r²SCAN gives MgZrGa6 [P4/mmm] a density of states within about 0.2 eV of the Fermi level of 0.328 states/eV per atom.
HSEsol gives TaCu5Al4 [P4/mmm] a density of states within about 0.2 eV of the Fermi level of 0.185 states/eV per atom.
HSE predicts that LaAuSi [Pmmm] (constrained to the LaZnSi lattice) has a density of states within about 0.2 eV of the Fermi level of 0.419 states/eV per atom.
OFR2 gives Nb2Cu [P2_1/m] (constrained to the V2Cu lattice) a density of states within about 0.2 eV of the Fermi level of 0.525 states/eV per atom.
optB88-vdW gives D022 NbAl3 [I4/mmm] (biaxially strained by -0.8% in the (110) plane) a density of states within about 0.2 eV of the Fermi level of 0.160 states/eV per atom, a mean Fermi velocity of 2.840 10⁵ m/s, an energy relative to the unstrained cell of 1.995 meV/atom and a mean in-plane stress, positive in tension of -2.539 GPa.
r2SCAN+SOC gives BeSiB [F-43m] a density of states within about 0.2 eV of the Fermi level of 0.341 states/eV per atom, a mean Fermi velocity of 10.33 10⁵ m/s, a Drude plasma energy (mean over directions) of 10.27 eV and a resistivity times mean free path, ρλ (mean over directions) of 5.226 10⁻¹⁶ Ω m².
optB88-vdW gives TiNb2TaC4 [Pmm2] a density of states within about 0.2 eV of the Fermi level of 0.351 states/eV per atom.
r²SCAN predicts that La2AgAu [R3m] has a density of states within about 0.2 eV of the Fermi level of 1.270 states/eV per atom, a mean Fermi velocity of 1.924 10⁵ m/s, a Drude plasma energy (mean over directions) of 2.522 eV, a Drude plasma energy (in the basal plane) of 2.658 eV, a Drude plasma energy (along c) of 2.225 eV and a resistivity times mean free path, ρλ (mean over directions) of 17.00 10⁻¹⁶ Ω m².
r2SCAN-L predicts that ordered Ba0.5Sr0.5F [R-3m] (biaxially strained by -1.5% in the (0001) plane) has a density of states within about 0.2 eV of the Fermi level of 0.281 states/eV per atom, a mean Fermi velocity of 2.564 10⁵ m/s, an energy relative to the unstrained cell of 3.808 meV/atom and a mean in-plane stress, positive in tension of -1.180 GPa.
vdW-DF-cx gives ordered Sn0.5Ge3.5C [I-4m2] (biaxially strained by +2% in the (100) plane) (remark: doubtful) a density of states within about 0.2 eV of the Fermi level of 0.300 states/eV per atom.
HISS gives Hf4GeC2P [P-6m2] a density of states within about 0.2 eV of the Fermi level of 0.243 states/eV per atom.
GGA-PBEsol gives MgCuZnCdSe4 [I-4] (at 2 GPa) a density of states within about 0.2 eV of the Fermi level of 0.604 states/eV per atom.
HSE predicts that Fe5NiGa2 [I4/mmm] (-3% biaxial strain in the (100) plane) has a density of states within about 0.2 eV of the Fermi level of 0.333 states/eV per atom, a spin polarisation near the Fermi level of -28.77 %, a largest spin moment on one atom of 3.036 μB, an energy relative to the unstrained cell of 38.67 meV/atom and a mean in-plane stress, positive in tension of -8.529 GPa.
r²SCAN predicts that InAl2NAs2 [Cm] (under 8 GPa pressure) has a density of states within about 0.2 eV of the Fermi level of 0.047 states/eV per atom.
r²SCAN gives MgCu3B [Pm-3m] a density of states within about 0.2 eV of the Fermi level of 0.304 states/eV per atom, a Drude plasma energy (mean over directions) of 5.276 eV and a resistivity times mean free path, ρλ (mean over directions) of 12.95 10⁻¹⁶ Ω m².
DFT-LDA gives HfIrAl [F-43m] a density of states within about 0.2 eV of the Fermi level of 1.747 states/eV per atom and a mean Fermi velocity of 1.947 10⁵ m/s.